Computed values

DFT-r2SCAN run on rhombohedral DyOF finished: rigidity modulus = 73 GPa, tensile modulus = 189 GPa
DFT-r2SCAN run on Fe7Ni5 (Cmmm) finished: rigidity modulus = 64 GPa, tensile modulus = 171 GPa